According to DFT-PBEsol, a neutral Mo-on-Br antisite in Mo3S3Br in R-3 (28-atom cell) has a density of states within about 0.4 eV of the Fermi energy of 0.422 states/eV per atom. According to OFR2, IrAl5 in I4/mcm has a density of states within about 0.4 eV of the Fermi energy of 0.300 states/eV per atom. According to r²SCAN-L, H_i^× in La2Ir2Ni in C2/m (periodic cell with 30 atoms) has a density of states within about 0.4 eV of the Fermi energy of 0.625 states/eV per atom. According to optB88-vdW, V_O^× (next to 2 Ir and 1 Ru) in RuIrO4 in Cmmm (periodic cell with 24 atoms) has a density of states within about 0.4 eV of the Fermi energy of 0.539 states/eV per atom. According to DFT-r2SCAN, Sb_Cu in L12 AuCu3 in Pm-3m (1 in every 24 substituted) has a density of states within about 0.4 eV of the Fermi energy of 0.278 states/eV per atom. At the WC level, HfZrIr6B in F-43m shows a density of states within about 0.4 eV of the Fermi energy of 0.379 states/eV per atom. According to LAK, FeZn2Al6 in P-62m has a density of states within about 0.4 eV of the Fermi energy of 0.368 states/eV per atom. According to DFT-HSE06, Pd_Ru^× in V6RuPd in Pm-3 (periodic cell with 32 atoms) has a density of states within about 0.4 eV of the Fermi energy of 0.671 states/eV per atom. At the DFT-HSE06 level, Cr_Cu in orthorhombic La2CuO4 (1 in every 4 substituted) shows a density of states within about 0.4 eV of the Fermi energy of 0.057 states/eV per atom, a spin polarization ratio near the Fermi energy of -17.87 %, a total spin magnetic moment of the cell of 2.912 μB and a highest spin moment of any atom of 2.533 μB. At the DFT-r2SCAN level, Nb4InSiC2 in P-6m2 shows a density of states within about 0.4 eV of the Fermi energy of 0.421 states/eV per atom. According to DFT-PBEsol, TiHf2C2N in P3m1 has a density of states within about 0.4 eV of the Fermi energy of 0.221 states/eV per atom. At the DFT-HSE06 level, Sr substituting for La (18-fold site) in La2CoPd3Ge4 in P4mm (1 in 8) shows a density of states within about 0.4 eV of the Fermi energy of 0.475 states/eV per atom. According to DFT-PBEsol, Fe12SiGe3 in Pm-3m has a density of states within about 0.4 eV of the Fermi energy of 0.900 states/eV per atom, a spin polarization ratio near the Fermi energy of 3.81 %, a highest spin moment of any atom of 2.586 μB, a MAE per atom (> 0 for easy axis) of 0.000 meV/atom, a MCA energy density (+ easy axis, − easy plane) of 0.000 MJ/m³ and an orbital magnetic moment of the most magnetic element of 0.030 μB. At the DFT-HSE06 level, Sr_Ca (14-fold site) in Ca2PdAu3In2 in P3m1 (1 in every 8 substituted) shows a density of states within about 0.4 eV of the Fermi energy of 0.375 states/eV per atom. According to DFT-HSE06, Hf_i^× in Hf6Ir5Rh in P-1 (periodic cell with 24 atoms) has a density of states within about 0.4 eV of the Fermi energy of 0.391 states/eV per atom. According to DFT-HSE06, Ga2AlNAs2 in P3m1 has a density of states within about 0.4 eV of the Fermi energy of 0.055 states/eV per atom, a GH of 36.74 GPa, a polycrystalline Young's modulus (Hill) of 96.74 GPa, an elastic modulus C11 of 125.1 GPa, an elastic modulus C12 of 75.58 GPa and an elastic modulus C13 of 48.24 GPa.